DFT results

## Ni$_2$LiP$_2$ in I4/mmm, V$_\text{Ni}^{0}$ defect, 25-atom cell, from the pure elements
r²SCAN results
defect formation energy: 1.28 eV

## Sc$_2$BaSe$_4$O$_{12}$ in P-1, Se$_\text{i}^{0}$ defect, 38-atom cell, from the pure elements
GGA-PBEsol results
defect formation energy: 2.17 eV

## Hf3TiSe8 in R-3m, neutral O interstitial, 24-atom cell, from the pure elements
rev-vdW-DF2 results
defect formation energy: -2.08 eV

## Ti$_2$TaSi$_3$ in P2/m, V$_\text{Si}^{0}$ defect (next to 4 Si, 4 Ta and 4 Ti), 36-atom cell, from the pure elements
MACE-MPA-0 (machine-learned potential) results
defect formation energy: 1.64 eV

## delafossite CoPdO$_2$ in R-3m, Co$_\text{Pd}^{0}$ defect, 28-atom cell, from the pure elements
GGA-PBEsol results
remark: doubtful
defect formation energy: 0.51 eV

## ordered In$_{0.125}$Ga$_{0.875}$Se$_{0.625}$S$_{0.375}$ in P3m1, Ga$_\text{i}^{0}$ defect, 48-atom cell, from the pure elements
r2SCAN+D3(BJ) results
defect formation energy: 2.19 eV

## Sn$_2$Au$_2$Sr$_3$ in C2/m, V$_\text{Sn}^{0}$ defect, 28-atom cell, from the pure elements
PET-OMat-S (machine-learned potential) results
defect formation energy: 1.22 eV

## rhombohedral Nb3Mo3AgAl in R3, no. 146, neutral antisite Ag on the Mo sublattice, 32-atom cell, from the pure elements
GGA-PBEsol results
defect formation energy: 0.45 eV

## ordered Ge$_{0.25}$Si$_{0.75}$ in Pmm2, V$_\text{Si}^{0}$ defect (next to 2 Ge and 2 Si), 32-atom cell, Ge-rich
SCAN+rVV10 results
remark: doubtful: it includes the strain energy of another functional's geometry
defect formation energy: 3.57 eV

## CdZnGeO4 in Cmcm, neutral Zn-on-Cd antisite, 28-atom cell, from the pure elements
MACE-MPA-0+D3(BJ) (machine-learned potential) results
defect formation energy: -0.13 eV

## ZnCu$_5$O$_8$ in F-43m, Zn$_\text{Cu}^{0}$ defect (6-fold site), 28-atom cell, from the pure elements
r²SCAN results
defect formation energy: -1.11 eV

## Hg7ZnTe8 in Amm2, neutral Te interstitial, 32-atom cell, from the pure elements
GGA-PBEsol results
remark: doubtful: the cell, or its vacuum, may be too small for this result
defect formation energy: 1.27 eV